Simulation summary

[rev-vdW-DF2] δ-Ni2Si(100) slab in which one Si atom 0.6 Å below the Ni-terminated surface is replaced by Cu, crystal axes b, a, c in order of increasing length (remark: this method missed its lab check on pure metals): segregation energy relative to the equivalent site 3.5 Å below the surface (negative if this site is favored) = 0.31 eV
[DD-r2SCAN] diamond (carbon), substitutional mercury atom, ground-state configuration in each charge state: V_rel (q = -1, EF = VBM) = 17.3 Å³, relaxation volume in charge state -1 with the Fermi level at the conduction band minimum = 16.4 Å³, slope of defect formation energy vs. (001) biaxial tensile strain, charge state -1, Fermi level at VBM = -903 meV/%, lowest slope of formation energy vs. tensile strain among defect orientations, uniaxial stress along [110], charge -1, Fermi level at the valence band maximum = -496 meV/%, strain coefficient of the formation energy (tension positive) for uniaxial loading along [110] with free lateral relaxation, most positive over orientations, charge -1, Fermi level at EV = -399 meV/%
[r2SCAN] wurtzite AlN alloyed with Zn and Zr at 12.5% and 12.5% of the cation sites, respectively, zero stress, one Al36Zn6Zr6N48 special quasirandom structure (SQS): ε⊥^S (static, E ⊥ c) = 9.48, ε33^S (static) = 14.00
[r2SCAN+rVV10//PBE0-D3(BJ)] gas-phase reaction SiBr3N(CH3)2 → SiBr2N(CH3)2 + Br (remark: not checked against measurements): enthalpy of reaction at 298 K = 365.0 kJ mol⁻¹
[r2SCAN+rVV10 on rev-vdW-DF2 geometries] bare W(110) surface, ordered monolayer of the thiol C12H26S (R-SH → RS* + ½ H2, R = dodecyl), packing density 3.54 molecules/nm², 1 per supercell (remark: not checked against measurements): reaction energy per molecule relative to the uncoated surface and gas-phase molecules (negative = favorable) = -3.51 eV, work function of the bare surface = 5.02 eV
[CCSD(T)//ωB97X-D3(BJ)] the gas-phase dissociative electron attachment e⁻ + IrH2Cl → IrHCl⁻ + H (remark: not checked against measurements; includes a large, rough spin-orbit shift): thermodynamic threshold energy at 0 K = 0.44 eV
[r2SCAN] Σ11 (77-1)/(-5-57)[1-10] asymmetric tilt grain boundary in fcc Ir (remark: this method missed its lab check): specific grain boundary energy = 1.55 J m⁻², excess volume per area, ΔV/A = 0.28 Å
[HISS] beta-trisilicon tetranitride (P63/m), chromium-for-silicon substitution, spin magnetic moments of 3 and 4 μB in charge states -1 and -2, respectively (remark: this method missed its lab check): trap level Et − Ev (−1/−2) = 4.49 eV, trap depth Ec − Et (−1/−2) = 2.14 eV
[RPBE//r2SCAN+rVV10] reorganized amorphous HfO2 surface with F after removal of 5.0 O/nm² and addition of 2 F in place of each, reaction O(surface) + F2(g) → 2 F(surface) + 1/2 O2(g), 1.20 nm² supercell (remark: not checked against measurements; a rebuilt layer, which a real surface needn't reach; one patch of a glass that a learned potential made): mean ΔE_rxn from zero up to this coverage = -4.10 eV
[PBE0-D3(BJ)//ωB97X-D3(BJ)] the gas-phase ion-pair formation e⁻ + Hf(MeCp)2Me → Hf(MeCp)2⁺ + CH3⁻ + e⁻ (remark: not checked against measurements): thermodynamic threshold energy at 0 K = 8.36 eV
[PBEsol ΔSCF on HSE06 geometries] amorphous ZrO2 on amorphous Al2O3, O atom (bonded to 1 Al at 1.82 Å and 2 Zr at 2.05 to 2.18 Å; 1.7 Å from the defect's centre; 1.3 Å into the amorphous ZrO2 from the interface) at an O vacancy (charge +1; spin moment 1 μB; 1.7 Å into the amorphous ZrO2 from the interface) in a stack (remark: atoms' shifts narrowly missed their lab check; one small model of the interface; includes a wider rearrangement of the stack; the carrier is trapped on other atoms nearby): initial-state contribution to the O 1s core-level shift relative to the mean line position inside defect-free amorphous ZrO2 = 0.10 eV, screening contribution to the O 1s binding-energy shift with respect to the average inside the a-ZrO2 without the defect = 0.25 eV
[ωB97M-V//ωB97X-D3(BJ)] gaseous AlHEt, name: ethylhydridoaluminium (remark: not checked against measurements): IE_v = 7.15 eV, vertical electron affinity (VEA) = 0.69 eV, EA_adiab = 1.04 eV, anion VDE = 1.27 eV
[HSE06] wurtzite ZnO alloyed with Li and B at 25% and 25% of the cation sites, respectively, zero stress, one Zn24Li12B12O48 special quasirandom structure (SQS) (remark: not checked against measurements): c-axis longitudinal speed of sound under open-circuit conditions = 5.28 km s⁻¹
[LAK] MgAg2Cd (Fm-3m), r2SCAN lattice parameters and atomic positions: average carrier speed at the Fermi level = 14.8 ×10⁵ m/s
[harmonic transition-state theory on RPBE//rev-vdW-DF2] SiH2Cl2(ads) → SiHCl2(ads) + H(ads) on the Ru(0001) surface (remark: it probably has a faster way to split; no saddle, as the path falls straight to the products; a reactant or product has no intact minimum): log10 of the reverse rate constant in s⁻¹ at 300 °C, per site at unit coverages = -9.1
[r2SCAN + T-matrix and Boltzmann transport] indium monophosphide, arsenic-for-phosphorus substitution, 1 × 10²⁰ neutral defects per cubic centimeter (remark: this method missed its lab check): mean phonon-defect scattering rate at 0.5 THz (mass perturbation only) = 0.0076 ns⁻¹, mean phonon-defect scattering rate at 1 THz (mass perturbation only) = 0.17 ns⁻¹, mean phonon-defect scattering rate at 1.5 THz (mass perturbation only) = 2.1 ns⁻¹, mean phonon-defect scattering rate at 2 THz (mass perturbation only) = 6.0 ns⁻¹, mean phonon-defect scattering rate at 3 THz (mass perturbation only) = 2.7 ns⁻¹
[HSE06] an O vacancy with added NH near the interface of amorphous HfO2 on amorphous In2O3, 0.6 Å into the amorphous In2O3 from interface 1 (remark: one site in one model; a lower structure may be missing; the passivant doesn't stay bonded at the defect; includes a wider rearrangement of the stack; not checked against measurements): energy of the passivating reaction with atom exchange against N2 and H2 molecules (negative when exothermic), Fermi level mid-gap in amorphous In2O3 = -0.20 eV, energy change on passivating with NH3 and liberating H2 (negative if exothermic), EF at mid-gap of amorphous In2O3 = 0.91 eV
[ωB97M-V//ωB97X-D3(BJ)] gas-phase dissociative ionization e⁻ + Ta(NtBu)(NEtMe)3 → Ta(NtBu)(NEtMe)2⁺ (rearranged) + NEtMe + 2 e⁻ (remark: not checked against measurements): thermodynamic threshold energy at 0 K = 9.68 eV
[PBE0-D3(BJ)//ωB97X-D3(BJ)] the gas-phase ion-pair formation e⁻ + GaCl2(NEtMe) → GaCl2⁻ + NEtMe⁺ (rearranged) + e⁻ (remark: not checked against measurements): thermodynamic threshold energy at 0 K = 5.28 eV
[r2SCAN+rVV10] hydroxylated α-Al2O3(0001) (15.3 bridging OH/nm²), O atom (in H2HfO2; bonded to H and Hf; one of 2 alike) of the adsorbed product of the step O-H* + O-Hf(OH)3* → (O)2Hf(OH)2* + H2O (earlier: HfCl4 binds at O-H and loses Cl as HCl, then H2O replaces the grafted group's Cl with OH, releasing HCl (three times)), adsorption density 0.73 nm⁻² (remark: the product may have lower forms): length of the O–H bond = 0.96 Å, length of the O–Hf bond = 2.00 Å, perpendicular height above the outermost heavy atom of the adsorbate-free substrate = 2.8 Å
[ωB97M-V//ωB97X-D3(BJ)] gas-phase dissociation Sn(NEtMe)⁺ → Sn⁺ + NEtMe (remark: not checked against measurements): energy of dissociation at 0 K = 3.37 eV
[RPBE//rev-vdW-DF2] the reaction HCl* → Cl* + H* on Si-terminated tetragonal MoSi2(112) precovered with 8.1 Cl per nm², 1.24 nm² cell (remark: the surface itself rearranges; the layer has a lower arrangement that the search missed; counts from the reactant's rearranged layer; the top may be too high, as its layer is in a higher form than the reactant's; may include a further rebuilding of the surface): ETS − E(separately adsorbed products) = 1.27 eV
[r2SCAN+rVV10] wurtzite CoO(0001) with 5.7 bridging OH per nm² (a model of cobalt's native oxide), inhibitor layer of acetylacetone (enol) (bound by Hacac + OH* → C5H7O2* + H2O), 1.40 nm² cell (remark: this method missed its lab check on layers' densities and losses): saturated surface coverage, with filling stopped when sites run out or the energy gain per further molecule is more than 0.9 eV below that of the first = 2.8 molecules per nm²
[r2SCAN] Sm-doped polar orthorhombic ZrO2 (Pca2₁) with Sm on 18.8% of cation sites and charge-compensating vacancies on 4.69% of O sites, zero stress, one Zr26Sm6O61 special quasirandom structure (SQS) (remark: not checked against measurements; the polar phase is strongly distorted): average ion-clamped dielectric constant ε∞ = 4.83
[r2SCAN-D4//ωB97X-D3(BJ)] electron-impact fragmentation of TaO(NH2) gas into the cation Ta(NH2)⁺ and the atomic anion O⁻ (remark: not checked against measurements; a ground state's spin is unsure): thermodynamic threshold energy at 0 K = 13.44 eV
[HSE06 on r2SCAN geometries] amorphous InGaZnO4 (cooled at 3 K/ps), O atom (bonded to 2 In and 1 Ga; 2.83 Å from the defect) at interstitial H (charge +1; as a hydroxyl; nearest metals Ga at 2.5 Å, Ga at 2.6 Å, In at 2.6 Å, In at 2.7 Å and In at 2.7 Å) (remark: such values missed their lab check; a learned potential made the glass): ¹⁷O NMR quadrupolar coupling parameter C_Q = 3.94 MHz
[HSE06] wurtzite Al0.75Sc0.25N alloyed with Zn and Si at 2.08% and 2.08% of the cation sites, respectively, single-domain, fully relaxed Al34Sc12SiZnN48 supercell, one special quasi-random structure (remark: not checked against measurements): piezoelectric modulus e33 = 2.16 C/m², piezoelectric modulus e31 = -0.69 C/m², piezoelectric modulus e15 = -0.28 C/m², effective piezoelectric stress coefficient e31,f of a clamped film = -1.78 C/m²
[RPBE//rev-vdW-DF2] Sc5Si3 (P63/mcm): heat of formation at 298 K from harmonic phonons = -0.753 eV atom⁻¹
[r2SCAN] interstitial F in amorphous Ga-Zn oxide (Ga:Zn = 1:5), charge -1, as a fluoride ion, with F bonded to Zn at 1.98 Å, Zn at 2.05 Å (remark: a learned potential made the glass): highest harmonic frequency from a partial Hessian of the defect atoms only = 356 cm-1, Bader charge of that F = -0.80 e
[PBEsol] gallium monoarsenide, erbium-for-gallium substitution, neutral charge state (remark: from a small supercell, whose images affect the defect strongly): Er–As distance to the 4 nearest As neighbors = 2.68 Å, force constant k of the Er–As stretch (4 nearest As atoms) = 7.4 eV/Å²
[a collision-limit estimate on CCSD(T)//PBE0-D3(BJ)] gas-phase reaction ScCl2 → ScCl + Cl (remark: not checked against measurements; a ground state's spin is unsure): log10 of the upper limit to the high-pressure-limit rate constant (s⁻¹) at 200 °C = -38.3, log10 of the upper limit to the high-pressure-limit rate constant (s⁻¹) at 300 °C = -28.9, log10 of the upper limit to the high-pressure-limit rate constant (s⁻¹) at 400 °C = -22.4
[PBEsol on rescaled r2SCAN geometries] copper (Fm-3m), free-standing (110) nanofilm (thickness 0.76 nm), 6 ML thick: density of states at the Fermi level = 0.373 states/(eV atom)